DFT results

At the r²SCAN+rVV10 level, diamond(100)-(2×1), with one H on each dimer atom, after replacing 7.9 H per nm² by Cl (1.01 nm² cell) (remark: from a provisional projection) shows a ⟨ICOHP⟩ of Cl–C bonds, added Cl bound to 1 C of -8.17 eV and a mean ICOBI per Cl–C bond, added Cl with 1 C neighbours of 0.96.